First-principles data

Q: What does GGA-PBEsol give for MgCdHgS3 (P3m1)?
A: The mean electron effective mass is 0.10 m_e.

Q: What does TASK give for RbSnP (P3m1)?
A: The mean electron effective mass is 0.19 m_e.

Task: estimate the HLE16 result for CaYPS (R3m).
Answer: mean electron effective mass 0.45 m_e

Task: estimate the GGA-PBEsol result for Cu2CoIrS4 (Pm).
Answer: mean electron effective mass 0.46 m_e

Task: estimate the vdW-DF-cx result for CaPbF6 (R-3).
Answer: mean electron effective mass 1.07 m_e

Task: estimate the r²SCAN result for BaSrBiI (R3m).
Answer: mean electron effective mass 0.40 m_e

Task: estimate the GAM result for LiIn2PS2 (I-4m2).
Answer: mean electron effective mass 0.19 m_e

Task: estimate the r²SCAN result for BaCdOSe (P63mc).
Answer: mean electron effective mass 0.22 m_e

Task: estimate the GGA-PBEsol result for RbMgTeI (P3m1).
Answer: mean electron effective mass 0.22 m_e

Q: What does r²SCAN give for ordered Rb0.25K0.75CuO (Imm2)?
A: The mean electron effective mass is 1.07 m_e.

Task: estimate the r2SCAN+D3(BJ) result for Zr2TiSe3H3I3 (Cm).
Answer: mean electron effective mass 1.06 m_e

Q: What does GGA-PBEsol give for MgLa2HfO6 (C2/m)?
A: The mean electron effective mass is 1.26 m_e.

Q: What does r2SCAN+D4 give for Cs5F4I (C2/m)?
A: The mean electron effective mass is 0.47 m_e.

Task: estimate the HSE result for GaIn4N5 (I-4m2).
Answer: mean electron effective mass 0.08 m_e

Task: estimate the r2SCAN+SOC result for K2PbI4 (C2/m).
Answer: mean electron effective mass 0.66 m_e

Q: What does DFT-LDA give for ordered Sn0.5Ge0.5TiO3 (Pm) (remark: doubtful)?
A: The mean electron effective mass is 2.37 m_e.